Computed values

alpha-V2O5 (Pmmn), neutral O vacancy (3-fold site), 28-atom cell; PBEsol (remark: doubtful: the moment doesn't fit the electron count, so bands are partly filled on this k-mesh); total spin magnetic moment of the cell 1.875 Bohr magnetons; max. atomic spin moment m_s 0.345 Bohr magnetons
ferroelectric orthorhombic HfO2, substitutional P on the O site (PO) (3-fold site), 1/16 substitution; r2SCAN; total spin magnetic moment of the cell 1 Bohr magnetons; max. atomic spin moment m_s 0.387 Bohr magnetons
TaNbO5 (Pm), neutral Ta vacancy, 28-atom cell; LDA (remark: doubtful: the moment doesn't fit the electron count, so bands are partly filled on this k-mesh); total spin magnetic moment of the cell 4.556 Bohr magnetons; max. atomic spin moment m_s 0.871 Bohr magnetons
scheelite-type CaSeO4, substitutional N on the O site (NO), 1/16 substitution; PBE; total spin magnetic moment of the cell 1 Bohr magnetons; max. atomic spin moment m_s 0.893 Bohr magnetons
SnSi4C5 (I-4, no. 82), substitutional B on the C site (BC) (next to 4 Si), 1/20 substitution; PBEsol (remark: doubtful); total spin magnetic moment of the cell 0.172 Bohr magnetons; max. atomic spin moment m_s 0.025 Bohr magnetons
WO3 (Cmmm), neutral Cu interstitial, under +0.75% of biaxial strain in the (110) plane, 32-atom cell; PBEsol (remark: doubtful); total spin magnetic moment of the cell 0.100 Bohr magnetons; max. atomic spin moment m_s 0.046 Bohr magnetons
sodium lithium chromium oxide NaLiCr2O4 (P-1, no. 2), substitutional Pb on the Cr site (PbCr), 1/8 substitution; r2SCAN; total spin magnetic moment of the cell 2 Bohr magnetons; max. atomic spin moment m_s 2.450 Bohr magnetons
yttrium lutetium oxide Y3LuO6 (R3, no. 146), neutral interstitial F (F_i), supercell of 30 atoms; PBE; total spin magnetic moment of the cell 0.993 Bohr magnetons; max. atomic spin moment m_s 0.109 Bohr magnetons
Al2PAs (R3m, no. 160), neutral P-site vacancy (VP), biaxial ε_∥ = +1.2% in (0001) ({111} in cubic indices), 28 atoms/cell; PBEsol; total spin magnetic moment of the cell 1 Bohr magnetons; max. atomic spin moment m_s 0.056 Bohr magnetons
hafnium zirconium selenide Hf3ZrSe8 (P-3m1, no. 164), substitutional I on the Se site (ISe) (site 1 of 4), I doping level: 4.17%; PBE+D3(BJ) (remark: doubtful: the moment doesn't fit the electron count, so bands are partly filled on this k-mesh); total spin magnetic moment of the cell 0.506 Bohr magnetons; max. atomic spin moment m_s 0.087 Bohr magnetons
cesium mercury fluoride Cs2HgF4 (I4/mmm, no. 139), substitutional S on the F site (SF) (next to 1 Hg), 1 in every 20, with -1.5% equibiaxial strain parallel to (001) in the ordered crystal's frame; r2SCAN; total spin magnetic moment of the cell 1 Bohr magnetons; max. atomic spin moment m_s 0.341 Bohr magnetons
HfZrS2Se2 (P3m1), Cl substituting for S (next to 3 Hf), under +1% of biaxial strain in the (0001) plane, 1 in 8; PBE (remark: doubtful); total spin magnetic moment of the cell 0.000 Bohr magnetons; max. atomic spin moment m_s 0.000 Bohr magnetons